Calculations on Y₄P₂S₃ in P4̄3m with PBEsol (remark: doubtful: it includes the strain energy of another functional's geometry) yield a formation energy from the elements of -1.35 eV per atom. Calculations on the (112̄0) surface plane of NbZrN₂ in P6̄m2 (thickness t = 9.2 Å) with PBE yield a N(E) within ~0.2 eV of E_F of 0.565 states/eV per atom. With PBEsol, we obtain for a Se-on-As substitution in Mg₂K₂SbAs in C2/c (site fraction 1/4) a theoretical largest gap near E_F of 1.098 eV and a theoretical energy separation between the highest filled and lowest empty states of 0.000 eV. Calculations on Ru₃Ni in Pm3̄m with PBE (remark: doubtful: it includes the strain energy of another functional's geometry) yield a mixing enthalpy (reference states: Ni and Ru, both in space group Fm3̄m) of 101.5 meV/atom. With r2SCAN, we obtain for the neutral S vacancy in Hg₂SSe in P4̄m2 (32-atom supercell) a theoretical largest gap near E_F of 0.593 eV and a theoretical energy separation between the highest filled and lowest empty states of 0.593 eV. With r2SCAN, we obtain for beta-Ti a N(E) within ~0.4 eV of E_F of 2.165 states/eV per atom. Calculations on a sheet of 1T-SnSe2 in P-3m1 (3 layers) with LDA yield a theoretical energy band gap of 0.53 eV. In the lab, bulk SnSe2 (P-3m1) shows a band gap of 1.0 eV. With PBE, we obtain for ZnBe₃O₄ in Amm2 an electron effective mass m* of 0.46 m_e. With PBE+D3, we obtain for a sheet of BiSbSTe2 in R3m (3 layers) (remark: doubtful) an E_vac − E_F of 4.01 eV. Calculations on the neutral Ag vacancy in CuAgPO₄ in P2₁/c (28-atom supercell) with r2SCAN+D4 yield a theoretical largest gap near E_F of 2.444 eV and a theoretical energy separation between the highest filled and lowest empty states of 0.000 eV. Calculations on HfZrSe2Te2 in P2/m with rVV10 yield a N(E) within ~0.4 eV of E_F of 0.224 states/eV per atom. With PBEsol, we obtain for Zn substituting for Al in CoCuAl2 in P4/mmm (1 in 16) (remark: doubtful: the cells may be in different spin or electronic states, so their differences needn't come from the stated change) an energy of substitution of 0.68 eV.